First-principles data

With r²SCAN+rVV10, we obtain for RhAgK2Cl6 [P-3m1] a Cl 3p PDOS per atom integrated over occupied states of 5.5 and a VBM-referenced center of mass of the occupied Cl 3p partial DOS of -2.95 eV.

Calculations on C10H11CoNO8 [P21] with r²SCAN+rVV10 yield an average electron effective mass of 35.00 mₑ.

With r²SCAN shifted to the HSE06 gap, we obtain for CuCaF6 [P-1] a n(0) of 1.91, an ε_∞ of 3.66, an optical constant n at 589 nm of 2.18, a Δn(λ → ∞) of 0.184, a 589 nm birefringence of 0.235 and a direct-transition absorption onset at α = 1 × 10⁴ cm⁻¹ of 2.16 eV.

Calculations on Nb2TiZnO8 [P2] with DFT (r2SCAN) yield a hole effective mass along the b axis of 2.3 mₑ, a [101] hole mass of 2.5 mₑ and a m*_h (4° off [10−1]) of 9.1 mₑ.

Calculations on PdSrRbF6 [Imma] with hybrid DFT (HSE06) yield a highest Pd on-site moment magnitude within atom-centered spheres of 0.62 μB.

Calculations on ordered MgSn0.5Ge0.5P2 [I-4] with GW (G₀W₀@r²SCAN) yield a calculated VBM–CBM gap of 2.47 eV.

With DFT (r2SCAN), we obtain for the 193Ir Mössbauer spectrum of IrNi3La3 [Cmcm] an Ir Mössbauer shift δ (w.r.t. Ir metal) of 1.70 mm/s.

With r²SCAN+rVV10, we obtain for CaSrPI [R3m] a calculated VBM–CBM gap of 1.87 eV.